Computed values

r2SCAN+rVV10//rev-vdW-DF2 predicts that the reaction TaCp(NH)(CO)* → TaCpN(CO)* + H* on N-terminated ε-TaN(10-11) (remark: this method puts whole depositions too far uphill) has a ΔE_rxn (species adsorbed separately) of -0.29 eV.
r2SCAN+rVV10 gives the reaction O-H* + Ru(EtCp)(NC4H4) → O-Ru(EtCp)* + pyrrole (Ru(EtCp)(NC4H4) = (ethylcyclopentadienyl)(pyrrolyl)ruthenium) at a full inhibitor layer of (dimethylamino)trimethylsilane (bound by SiMe3(NMe2) + H* → SiC3H9* + C2H7N; 0.7 per nm²) on methylated amorphous SiO2 (a model of SiOCH), with 2.8 Si-CH3 and 1.4 OH per nm² (1.45 nm² cell) (remark: not checked against measurements; one patch of a glass that a learned potential made; the slab may have a lower form) a reaction energy before product desorption, relative to the separated reactants of 0.46 eV and an overall reaction energy, separated reactants to separated products of 1.48 eV.
rev-vdW-DF2//r2SCAN+rVV10 predicts that the reaction [C6H17N2Si]* + Ru(chd)(CO)3 → [C6H17N2Si]Ru(chd)(CO)2* + CO (Ru(chd)(CO)3 = tricarbonyl(1,3-cyclohexadiene)ruthenium) at a full inhibitor layer of bis(dimethylamino)dimethylsilane (bound by SiMe2(NMe2)2 → SiC6H17N2* + ½ H2; 1.9 per nm²) on bare Ru(0001) (1.57 nm² cell) (remark: not checked against measurements) has an overall reaction energy, separated reactants to separated products of 1.13 eV.
RPBE//rev-vdW-DF2 predicts that SiH* dissociation to H* and Si* on the Mo(110) surface (remark: not checked against measurements) has a ΔE_rxn (species adsorbed separately) of -0.27 eV.
r2SCAN+rVV10//rev-vdW-DF2 predicts that SiClF₂(a) → SiF₂(a) + Cl(a) on CoSi₂(110)-Co/Si (remark: not checked against measurements) has a ΔE_rxn (species adsorbed separately) of -0.04 eV.
r2SCAN+rVV10 gives the etch step (*Ge)(*Si)SiCl2 + Cl(g) → (*Si)SiCl3 + *Ge• (Cl• breaking the Si-Ge back bond, from the Si side; once the site has reacted with 1 Cl2) on Si₀.₅Ge₀.₅(100)-(2×1) with one Cl per dimer atom (1.22 nm² cell) (remark: not checked against measurements; includes the strain of a crowded layer; its electronic state is in doubt; one random arrangement of the alloy; without the halogen atom's spin-orbit coupling) a ΔE_rxn (separated reactants → product) of -2.42 eV.
optB88-vdW//r2SCAN+rVV10 predicts that the reaction N-H* + MoCp2H2 → N-MoH(C5H5)2* + H2 (MoCp2H2 = bis(cyclopentadienyl)dihydridomolybdenum) at a full inhibitor layer of acetylacetone (enol) (bound by Hacac + NH2* → C5H7O2* + NH3; 3.4 per nm²), less one molecule per cell, on amorphous Si3N4 with 4.3 NH2 and 4.3 NH per nm² (1.16 nm² cell) (remark: not checked against measurements; its edge-sharing tetrahedra may be unusually reactive; one patch of a glass that a learned potential made; the separated products may be too high; the slab has a lower form) has an overall reaction energy, separated reactants to separated products of 0.67 eV.
HSE06-D3(BJ)//r2SCAN+rVV10 gives the reaction HfCl4 → HfCl3* + Cl* on amorphous HfO₂ surface with an OH density of 6.7 nm⁻² (1.19 nm² cell) (remark: not checked against measurements; one patch of a glass that a learned potential made) a reaction energy before product desorption, relative to the separated reactants of -2.81 eV.
rev-vdW-DF2 predicts that the reaction CH2CHCH2* + O* → CH2CCH2* + OH* on Ir(111) (remark: not checked against measurements) has a ΔE_rxn (species adsorbed separately) of 0.21 eV.
RPBE//rev-vdW-DF2 gives the reaction SiIN(CH3)2* → SiN(CH3)2* + I* on Si-terminated ZrSi2(021) (axes c < a < b) (remark: not checked against measurements) a ΔE_rxn (species adsorbed separately) of -0.97 eV.
r2SCAN+rVV10//rev-vdW-DF2 gives the reaction RuF5* + Si* → RuF4* + SiF* on Ru/Si-terminated CsCl-type RuSi(110) (remark: this method puts whole depositions too far uphill) a ΔE_rxn (species adsorbed separately) of -1.36 eV.
rev-vdW-DF2 gives the reaction Ru(dmbd)* → Ru* + dmbd* on Al-terminated RuAl(100) (dmbd: 2,3-dimethylbutadiene) (remark: this method puts whole depositions too far uphill) a ΔE_rxn (species adsorbed separately) of 0.71 eV.